DFT results

- alpha-Al2O3 (space group R-3c), Ca on Al's site next to a vacancy of Al, charge -3, spin 1/2, about C1 symmetry, nucleus: O with 2 Al at 1.79 to 1.83 Å and 1 Ca at 2.07 Å, with the most spin: HSE06 oxygen-17 hyperfine interaction tensor eigenvalue closest to zero 26.2 MHz, ¹⁷O HFC principal value A_ii (second largest in magnitude) 27.1 MHz, ¹⁷O principal hyperfine coupling constant (largest in magnitude) -293 MHz, core contribution to the ¹⁷O Fermi contact term 88.1 MHz
- monoclinic hafnium oxide, Si replacing Hf next to Sr replacing Hf (Si_Hf–Sr_Hf), charge -1, spin 1/2, about C1 symmetry, nucleus: O with 1 O at 2.08 Å and 3 Hf at 2.10 to 2.16 Å, with the most spin: HSE06 (remark: this charge is never the stable one) oxygen-17 hyperfine interaction tensor eigenvalue closest to zero 3.22 MHz, ¹⁷O HFC principal value A_ii (second largest in magnitude) 3.85 MHz, ¹⁷O principal hyperfine coupling constant (largest in magnitude) -246 MHz, core contribution to the ¹⁷O Fermi contact term 71.2 MHz
- zircon-type hafnium silicate, Al replacing Si next to F replacing O (Al_Si–F_O), charge -1, spin 1/2, about Cs symmetry, nucleus: O with 1 Si at 1.63 Å and 2 Hf at 2.11 to 2.25 Å, 4.35 Å from the atom with the most spin, mean of 2 alike: HSE06 (remark: this charge is never the stable one) oxygen-17 hyperfine interaction tensor eigenvalue closest to zero -2.28 MHz, ¹⁷O HFC principal value A_ii (second largest in magnitude) -2.36 MHz, ¹⁷O principal hyperfine coupling constant (largest in magnitude) -2.78 MHz, core contribution to the ¹⁷O Fermi contact term -0.03 MHz
- bixbyite indium oxide (space group No. 206), Mo replacing In next to a F interstitial (Mo_In–F_i), charge +1, spin 1/2, on the In site with 6 O at a mean 2.19 Å, about C1 symmetry, nucleus: O with 1 Mo at 1.94 Å and 3 In at 2.27 to 2.31 Å, 1.94 Å from the atom with the most spin: HSE06 oxygen-17 hyperfine interaction tensor eigenvalue closest to zero 5.24 MHz, ¹⁷O HFC principal value A_ii (second largest in magnitude) 7.96 MHz, ¹⁷O principal hyperfine coupling constant (largest in magnitude) -16.6 MHz, core contribution to the ¹⁷O Fermi contact term 3.60 MHz
- HfZrO4 (space group Pc), Sc on Hf's site next to Y on Hf's site, polar orthorhombic phase, Hf and Zr in alternate (001) planes, charge -1, spin 1/2, about C1 symmetry, nucleus: O with 2 Hf at 2.05 to 2.13 Å and 1 Zr at 2.17 Å, 4.96 Å from the atom with the most spin: HSE06 (remark: this charge is never the stable one) oxygen-17 hyperfine interaction tensor eigenvalue closest to zero 0.31 MHz, ¹⁷O HFC principal value A_ii (second largest in magnitude) 0.46 MHz, ¹⁷O principal hyperfine coupling constant (largest in magnitude) -12.5 MHz, core contribution to the ¹⁷O Fermi contact term 3.54 MHz
- bixbyite yttrium oxide, Hf replacing Y next to a H interstitial (Hf_Y–H_i), charge +1, spin 1/2, on the Y site with 6 O at a mean 2.28 Å, about C1 symmetry, nucleus: O with 4 Y at 2.26 to 2.33 Å and 1 H at 2.42 Å, 2.42 Å from the atom with the most spin: HSE06 (remark: this charge is never the stable one) oxygen-17 hyperfine interaction tensor eigenvalue closest to zero -7.01 MHz, ¹⁷O HFC principal value A_ii (second largest in magnitude) -7.15 MHz, ¹⁷O principal hyperfine coupling constant (largest in magnitude) -48.4 MHz, core contribution to the ¹⁷O Fermi contact term 11.7 MHz
- argutite (germanium dioxide), Rh replacing Ge (Rh_Ge), charge 0, spin 1/2, about D2h symmetry, nucleus: O with 2 Ge at 1.86 to 1.89 Å and 1 Rh at 1.95 Å, 1.95 Å from the atom with the most spin, mean of 4 alike: HSE06 oxygen-17 hyperfine interaction tensor eigenvalue closest to zero 2.47 MHz, ¹⁷O HFC principal value A_ii (second largest in magnitude) 4.19 MHz, ¹⁷O principal hyperfine coupling constant (largest in magnitude) -16.5 MHz, core contribution to the ¹⁷O Fermi contact term 4.26 MHz
- rutile titanium dioxide (space group No. 136), Ga replacing Ti next to a H interstitial (Ga_Ti–H_i), charge -1, spin 1/2, about C1 symmetry, nucleus: O with 3 Ti at 1.86 to 2.04 Å, 2.04 Å from the atom with the most spin: HSE06 oxygen-17 hyperfine interaction tensor eigenvalue closest to zero 0.36 MHz, ¹⁷O HFC principal value A_ii (second largest in magnitude) 7.73 MHz, ¹⁷O principal hyperfine coupling constant (largest in magnitude) 9.63 MHz, core contribution to the ¹⁷O Fermi contact term -1.10 MHz
- beta-gallium oxide, C replacing O next to Ti replacing Ga (C_O–Ti_Ga), charge 0, spin 1/2, on the Ga site with 6 O at a mean 2.00 Å and the O site with 3 Ga at a mean 1.87 Å, about Cs symmetry, nucleus: O with 3 Ga at 1.84 to 1.96 Å, 3.02 Å from the atom with the most spin: HSE06 (remark: this charge is never the stable one) oxygen-17 hyperfine interaction tensor eigenvalue closest to zero -4.89 MHz, ¹⁷O HFC principal value A_ii (second largest in magnitude) -4.93 MHz, ¹⁷O principal hyperfine coupling constant (largest in magnitude) -16.4 MHz, core contribution to the ¹⁷O Fermi contact term 2.98 MHz
- monoclinic ZrO2 (space group P21/c), C on O's site next to Ti on Zr's site, charge +1, spin 1/2, on the O site with 3 Zr at a mean 2.09 Å, about C1 symmetry, nucleus: O with 1 C at 1.37 Å, 1 Ti at 2.06 Å and 2 Zr at 2.38 to 2.61 Å, 1.37 Å from the atom with the most spin: HSE06 (remark: this charge is never the stable one) oxygen-17 hyperfine interaction tensor eigenvalue closest to zero 2.55 MHz, ¹⁷O HFC principal value A_ii (second largest in magnitude) 5.47 MHz, ¹⁷O principal hyperfine coupling constant (largest in magnitude) -54.2 MHz, core contribution to the ¹⁷O Fermi contact term 15.7 MHz
- wurtzite zinc oxide (space group No. 186), Te replacing O (Te_O), charge +1, spin 1/2, about C1 symmetry, nucleus: O with 4 Zn at 1.95 to 2.01 Å, 3.18 Å from the atom with the most spin: HSE06 oxygen-17 hyperfine interaction tensor eigenvalue closest to zero -13.8 MHz, ¹⁷O HFC principal value A_ii (second largest in magnitude) -13.9 MHz, ¹⁷O principal hyperfine coupling constant (largest in magnitude) -56.5 MHz, core contribution to the ¹⁷O Fermi contact term 12.1 MHz
- BN (boron nitride) (space group No. 216), O replacing N next to a vacancy on the N sublattice (O_N–V_N), charge +1, spin 1/2, about Cs symmetry, nucleus: O with 3 B at 1.54 to 1.55 Å, part of the defect, 2.27 Å from the atom with the most spin: HSE06 (remark: this charge is never the stable one) oxygen-17 hyperfine interaction tensor eigenvalue closest to zero -30.7 MHz, ¹⁷O HFC principal value A_ii (second largest in magnitude) -30.8 MHz, ¹⁷O principal hyperfine coupling constant (largest in magnitude) -45.5 MHz, core contribution to the ¹⁷O Fermi contact term 3.40 MHz
- rutile tin dioxide (space group No. 136), Cu replacing Sn (Cu_Sn), charge 0, spin 3/2, about C2v symmetry, nucleus: O with 1 Cu at 1.92 Å and 2 Sn at 2.05 Å, 1.92 Å from the atom with the most spin: HSE06 (remark: the ground state is unsure) oxygen-17 hyperfine interaction tensor eigenvalue closest to zero -17.9 MHz, ¹⁷O HFC principal value A_ii (second largest in magnitude) -18.0 MHz, ¹⁷O principal hyperfine coupling constant (largest in magnitude) -45.9 MHz, core contribution to the ¹⁷O Fermi contact term 7.39 MHz
- antiferrodistortive strontium titanate, Rh replacing Ti (Rh_Ti), charge 0, spin 1/2, about C1 symmetry, nucleus: O with 2 Ti at 1.88 to 2.03 Å and 2 Sr at 2.65 to 2.69 Å, 4.25 Å from the atom with the most spin: HSE06 (remark: some of the distortion may be the host's own) oxygen-17 hyperfine interaction tensor eigenvalue closest to zero 0.30 MHz, ¹⁷O HFC principal value A_ii (second largest in magnitude) 0.34 MHz, ¹⁷O principal hyperfine coupling constant (largest in magnitude) -4.14 MHz, core contribution to the ¹⁷O Fermi contact term 1.17 MHz
- periclase (magnesium oxide), B replacing Mg next to Ti replacing Mg (B_Mg–Ti_Mg), charge +1, spin 1, about C1 symmetry, nucleus: O with 5 Mg at 2.05 to 2.13 Å and 1 Ti at 2.20 Å, 2.2 Å from the atom with the most spin: HSE06 oxygen-17 hyperfine interaction tensor eigenvalue closest to zero 0.01 MHz, ¹⁷O HFC principal value A_ii (second largest in magnitude) -0.67 MHz, ¹⁷O principal hyperfine coupling constant (largest in magnitude) 3.82 MHz, core contribution to the ¹⁷O Fermi contact term 1.17 MHz
- alpha-quartz SiO2 (space group P3221), Zr on Si's site next to interstitial O, charge +1, spin 1/2, about C1 symmetry, nucleus: O with 1 O at 1.31 Å and 1 Zr at 2.32 Å, part of the defect and with the most spin: HSE06 oxygen-17 hyperfine interaction tensor eigenvalue closest to zero 60.4 MHz, ¹⁷O HFC principal value A_ii (second largest in magnitude) 63.6 MHz, ¹⁷O principal hyperfine coupling constant (largest in magnitude) -270 MHz, core contribution to the ¹⁷O Fermi contact term 92.4 MHz
- ZrSiO4 (space group I41/amd), N on O's site, charge +2, spin 1/2, about C1 symmetry, nucleus: O with 1 Si at 1.60 Å and 2 Zr at 2.16 to 2.32 Å, 2.8 Å from the atom with the most spin: HSE06 (remark: a lower, rearranged state exists) oxygen-17 hyperfine interaction tensor eigenvalue closest to zero 0.82 MHz, ¹⁷O HFC principal value A_ii (second largest in magnitude) 0.94 MHz, ¹⁷O principal hyperfine coupling constant (largest in magnitude) -12.9 MHz, core contribution to the ¹⁷O Fermi contact term 3.62 MHz
- InGaZnO4 (IGZO) (space group No. 10), Re replacing Ga (Re_Ga), Ga and Zn ordered in rows, charge +2, spin 1, about Cs symmetry, nucleus: O with 1 Re at 1.86 Å, 1 Ga at 1.99 Å and 1 Zn at 2.11 Å, 1.86 Å from the atom with the most spin, mean of 2 alike: HSE06 oxygen-17 hyperfine interaction tensor eigenvalue closest to zero 4.67 MHz, ¹⁷O HFC principal value A_ii (second largest in magnitude) 6.07 MHz, ¹⁷O principal hyperfine coupling constant (largest in magnitude) -22.7 MHz, core contribution to the ¹⁷O Fermi contact term 5.69 MHz